DFT results

| compound | space group | system | theory | remark | result |
|---|---|---|---|---|---|
| Cs3RbTeSSe4 | Cm | - | MACE-MPA-0 (machine-learned potential) | - | polycrystalline shear modulus in the Voigt-Reuss-Hill approximation 5.46 GPa; VRH Young's modulus 14.14 GPa; largest normal-mode wavenumber at the simulation cell's Brillouin-zone center 330.5 cm⁻¹; excess enthalpy over a mechanical mixture of Cm Rb<sub>4</sub>TeSSe<sub>4</sub> and Cm Cs<sub>4</sub>TeSSe<sub>4</sub> 3.515 meV per atom; VRH Poisson's ratio 0.295; polycrystalline P-wave velocity 2.197 km/s |
| Ce<sub>4</sub>Cu<sub>3</sub>PtIn<sub>2</sub> | Amm2 | - | HSE12s | - | calculated energy gap 0.0 eV |
| Rh2B | Pnma | (010) surface, 3.8 Å film | SG4 | - | DOS within ~0.2 eV of E<sub>F</sub> 1.466 states/eV per atom |
| TiAl3-type Pd<sub>3</sub>In | - | Ga<sub>In</sub> defect, 1/8 substitution | DFT (PBEsol) | - | energy of substitution 0.0 eV |
| FrZnI3 | Cmc21 | (010) surface, 22.1 Å film | DFT (PBEsol) | - | EA 2.9 eV |
| Rb<sub>2</sub>HfClBr<sub>5</sub> | I4mm | - | r2SCAN+D3(BJ)-ATM | - | calculated largest gap near E<sub>F</sub> 3.561 eV; calculated HOMO-LUMO gap 3.561 eV |
| KCd2F5 | Immm | neutral Cd vacancy, 32-atom cell | DFT (r2SCAN) | - | calculated largest gap near E<sub>F</sub> 3.998 eV; calculated HOMO-LUMO gap 0.000 eV |
| Mg<sub>2</sub>Zn<sub>2</sub>S<sub>3</sub>Se | Pm | neutral Se<sub>S</sub> defect (site 1 of 3), 32 atoms/cell | hybrid DFT (HSE06) | - | calculated largest gap near E<sub>F</sub> 3.395 eV; calculated HOMO-LUMO gap 3.395 eV |
| Pt<sub>5</sub>In | - | (010)-oriented slab, ~8 Å thick ({110} of the parent cubic lattice), outermost Pt replaced by Au | DFT (PBEsol) | - | calculated energy gap 0.0 eV |
| Ti<sub>2</sub>VC(11-20) surface | P6<sub>3</sub>/mmc | thickness t = 5.9 Å | hybrid DFT (HSE06) | - | calculated energy gap 0.0 eV |
| Zr5TiN6 | P-3m1 | neutral N vacancy (site 1 of 3), 36-atom cell | DFT (r2SCAN) | - | average outward displacement of the defect's nearest neighbors 0.054 Å; maximum change in position of a host atom 0.063 Å |
| SrAg<sub>2</sub>Te<sub>2</sub>(100) surface | I4/mmm | thickness t = 8.4 Å | HISS | doubtful: it includes the strain energy of another functional's geometry | specific surface energy 0.5 J/m^2 |
| HfTi3Zn4 | P4/mmm | neutral Hf vacancy, 32-atom cell | DFT (PBEsol) | doubtful: the moment doesn't fit the electron count, so bands are partly filled on this k-mesh | cell spin magnetic moment 0.591 Bohr magnetons; largest local magnetic moment (spin contribution) 0.065 Bohr magnetons |
| Co<sub>4</sub>IrPtPd<sub>2</sub>Si<sub>4</sub> | I-42m | - | OFR2 | doubtful: it includes the strain energy of another functional's geometry | ΔE<sub>f</sub> -0.4 eV per atom |
| Nb<sub>2</sub>Mo<sub>3</sub>Si<sub>10</sub> | Fmmm | - | hybrid DFT (HSE06) | - | DOS within ~0.4 eV of E<sub>F</sub> 0.196 states/eV per atom |
| KYO<sub>2</sub>(11-20) surface | P6<sub>3</sub>/mmc | thickness t = 8.6 Å | DFT-LDA | doubtful: it includes the strain energy of another functional's geometry | specific surface energy 1.3 J/m^2 |
| BaGaAlSeS<sub>3</sub> | Aem2 | - | hybrid DFT (HSE06) | doubtful: it includes the strain energy of another functional's geometry | excess enthalpy over a mechanical mixture of P4/nbm BaGaAlS<sub>4</sub> and P4/nbm BaGaAlSe<sub>4</sub> 4.646 meV per atom |
| Ag<sub>2</sub>HgGeSe<sub>4</sub>(100) surface | I-42m | thickness t = 5.9 Å | optPBE-vdW | doubtful: it includes the strain energy of another functional's geometry | specific surface energy 0.4 J/m^2 |
| brownmillerite dicalcium aluminate | - | Se<sub>O</sub> defect (site 3 of 3), 1/20 substitution | hybrid DFT (HSE06) | - | a-axis lattice constant 14.90 Å; unit-cell edge length b 5.433 Å; cell parameter along the c axis 5.264 Å; ⟨d<sub>NN</sub>⟩ at the dopant site 2.211 Å; relative variation of the volume per atom 4.861 % |
| In<sub>4</sub>Se<sub>3</sub>S | Pmm2 | neutral Li<sub>i</sub> defect, pure-element reservoirs, 32-atom supercell | rVV10 | doubtful | E<sub>f</sub> -0.9 eV |
| USbSe(100) surface | P4/nmm | thickness t = 8.2 Å | DFT (r2SCAN) | - | DOS within ~0.2 eV of E<sub>F</sub> 0.577 states/eV per atom; spin polarisation of the electronic states near the Fermi level 57.02 % |
| MnCo4 | I4/m | (110) surface, 11.6 Å film | DFT (r2SCAN) | - | magnetization M 2.2 Bohr magnetons per atom |
| SrCaO6 | C2 | - | MACE-MPA-0 (machine-learned potential) | - | excess enthalpy over a mechanical mixture of Aea2 SrO<sub>3</sub> and Aea2 CaO<sub>3</sub> -1.011 meV per atom |
| HfZr<sub>4</sub>Co<sub>5</sub> | P4/mmm | - | DFT (PBEsol) | doubtful: the average over energy may be far from the value at the Fermi level itself, and can even change the other way | spin polarisation of the electronic states near the Fermi level -1.82 % |
| Hf3Ta2Ge3 | P63/mcm | - | DFT (r2SCAN) | - | DOS within ~0.4 eV of E<sub>F</sub> 0.504 states/eV per atom |
| BaCuSF | - | (100) film, about 8 Å thick | hybrid DFT (HSE06) | - | ionization potential 4.3 eV |
| RbPdF<sub>6</sub> | - | (11-20)-oriented slab, ~8 Å thick, indexed on the ordered crystal's axes | GAM | doubtful: the average over energy may be far from the value at the Fermi level itself, and can even change the other way | DOS within ~0.2 eV of E<sub>F</sub> 1.579 states/eV per atom |
| elpasolite cesium sodium lanthanum bromide | - | - | PBEsol+D3(BJ) | - | mean atomic volume 36 A^3/atom |
| InGaAs<sub>2</sub> | Cmmm | - | hybrid DFT (HSE06) | - | bulk modulus B<sub>0</sub> 59 GPa |
| Ge<sub>7</sub>S<sub>2</sub>Se<sub>2</sub>Te<sub>3</sub> | Cm | neutral V<sub>Se</sub> defect (site 1 of 2), 56 atoms/cell | DFT (r2SCAN) | - | calculated largest gap near E<sub>F</sub> 0.517 eV; calculated HOMO-LUMO gap 0.517 eV |
| W2S3Te | - | Ta substituting for W (next to 5 S and 1 Te) in a sheet, 1 in 12 | r2SCAN+rVV10 | - | calculated largest gap near E<sub>F</sub> 1.460 eV; calculated HOMO-LUMO gap 0.000 eV |
| alpha-OsP4 | P21/c | neutral Li interstitial, 30-atom cell, P-rich | DFT (r2SCAN) | - | E<sub>f</sub> 1.3 eV |